DFT results

crystal  space group  system  method  computed band gap [eV]  measured
wurtzite ZnS  -  +1.5% uniaxial deformation along [1-100]  HSE06 hybrid DFT  3.25  unstrained ZnS (2H, P63mc): band gap 3.91 eV (2 K, gap at Gamma)
Cu3VS2Te2  Cmm2  -  M06  1.93  -